First-principles data

W substituting for Al at the Σ3 (111)[1-10] symmetric tilt grain boundary in CsCl-type RuAl, 1.62 solute atoms per nm² / r²SCAN (remark: not checked against measurements; the solute's site lies off the boundary plane) / most-stable-site segregation energy, bulk RuAl same-site reference, negative when bound: 0.69 eV